* Rh3Bi2As in Cmc2_1: DFT-r2SCAN formation energy per atom -0.3 eV atom⁻¹
* Sc3Pt4In in Pmma: DFT-r2SCAN real part ε_1 of the complex permittivity for 633 nm light -7.1, dielectric loss factor ε″ at 633 nm wavelength 6.1
* NiPt3Te8 in C2/m: DFT-HSE06 max. abs. magnetic moment per Ni atom (within atomic spheres) 0.98 μB
* Cu2Mn2O7 in Fdd2: r²SCAN+U shifted to the HSE06 gap computed onset–gap separation (E_onset − E_gap) 0.15 eV, energy at which direct absorption first reaches 10 per micrometre 2.50 eV, α at 589 nm (direct transitions only) 0.00 per μm, photovoltaic efficiency limit of a 0.5 μm film from direct optical transitions 12.1 %
* C6H4CdNO5P in P21/c: DFT-r2SCAN r²SCAN energy gap without spin-orbit interaction 2.77 eV
* Ti3Ni7As4 in C2/m: DFT-r2SCAN ħω_p (intraband, unscreened) 2.04 eV, lowest principal unscreened plasma frequency 1.82 eV, lowest volume plasmon energy E_p 19.73 eV, percentage of solar radiation absorbed by an opaque slab 44 %, VLT (10 nm film) 20 %, spectral width of the indefinite-permittivity range 0.00 eV
* Sr2Ca3Ga5Si5 in P-6m2: DFT-r2SCAN gallium 4s occupation number per atom 1.1, band center ε_4s − E_F of occupied Ga states -7.68 eV, gallium 4p occupation number per atom 2.6, band center ε_4p − E_F of occupied Ga states -3.51 eV, silicon 3p occupation number per atom 3.3, band center ε_3p − E_F of occupied Si states -3.22 eV
* Na3MoBr7 in Cm: r²SCAN+U+rVV10 formation energy per atom -1.2 eV atom⁻¹
* LaCo2B6 in Immm: DFT-r2SCAN elastic stiffness constant C11 416 GPa, elastic stiffness constant C12 163 GPa, elastic stiffness constant C13 72.8 GPa, elastic stiffness constant C22 368 GPa, elastic stiffness constant C23 143 GPa, elastic stiffness constant C33 524 GPa
* RbNaTiO3 in C2/c: DFT-r2SCAN energy spacing of the two uppermost valence bands 0.06 eV
* RbCu2CrS4 in Ama2: DFT-r2SCAN μ_0M 0.064 T, electron spin polarisation at ε_F 100 %
* Zr2Pd2InSb in I-42d: DFT-r2SCAN elastic stiffness constant C11 192 GPa, elastic stiffness constant C12 92.9 GPa, elastic stiffness constant C13 93.3 GPa, elastic stiffness constant C33 187 GPa, elastic stiffness constant C44 64.6 GPa, elastic stiffness constant C66 64.4 GPa
* CaMg4Cu2 in P4_2/mnm: DFT-r2SCAN interband contribution to ε_2 at 3 eV 4.7, interband contribution to ε_2 at 5 eV 2.5
* Y2RhSb in P2_1/m: DFT-r2SCAN modulus of rigidity (G) 36.8 GPa, tensile modulus 96.1 GPa, Poisson's ratio ν 0.31, mass per unit volume 6.80 g/cm^3, bulk modulus of elasticity 81.3 GPa, Ranganathan–Ostoja-Starzewski anisotropy index 1.1
* SnO2 in Pbcn: DFT-r2SCAN r²SCAN energy gap without spin-orbit interaction 1.95 eV; vs experiment: SnO2 (phase not stated): band gap = 3.6 eV (macroscopic bulk)
* CrSnTe3 in R-3: r²SCAN+rVV10 magnetic moment 0.5 μB/atom
* Ag5PdTe6 in C2/m: r²SCAN+rVV10 Drude plasma energy ħΩ_p 4.20 eV, r.m.s. Fermi speed 5.79 ×10⁵ m/s, product of resistivity and mean free path 17.4 ×10⁻¹⁶ Ω m², minimum plasma frequency 3.32 eV, ω_p,max 4.92 eV, resistivity × MFP along the best axis 13.4 ×10⁻¹⁶ Ω m²
* VO(S2O7)(SO4) in P-1: DFT-HSE06 max. abs. magnetic moment per O atom (within atomic spheres) 0.33 μB
* CoZnSn in P2_1/m: DFT-r2SCAN Drude plasma energy ħΩ_p 4.97 eV, r.m.s. Fermi speed 6.35 ×10⁵ m/s, product of resistivity and mean free path 15.0 ×10⁻¹⁶ Ω m², minimum plasma frequency 4.26 eV, ω_p,max 5.51 eV, resistivity × MFP along the best axis 12.6 ×10⁻¹⁶ Ω m²
* Rb3AlH6 in Fm-3m: DFT-r2SCAN mean Bader effective charge Q_B of Rb 0.80 e, mean Bader effective charge Q_B of Al 2.35 e, mean Bader effective charge Q_B of H -0.79 e
* Yb2RhOsO6 in C2/m: DFT-r2SCAN Drude plasma energy ħΩ_p 0.70 eV, r.m.s. Fermi speed 0.45 ×10⁵ m/s, product of resistivity and mean free path 55.6 ×10⁻¹⁶ Ω m², minimum plasma frequency 0.47 eV, ω_p,max 0.87 eV, resistivity × MFP along the best axis 36.1 ×10⁻¹⁶ Ω m²
* Pt9In2Sn in P4/mmm: DFT-r2SCAN mean Bader effective charge Q_B of Pt -0.39 e, mean Bader effective charge Q_B of In 1.14 e, mean Bader effective charge Q_B of Sn 1.24 e
* Rb2TeF6 in I4/m: DFT-r2SCAN average electron effective mass 2.70 m_0
* LiTiCoH6 in F-43m: DFT-r2SCAN energy separation between the spin-up and spin-down valence band maxima 2.45 eV, onset of opposite-spin states above the bottom of the conduction band 0.08 eV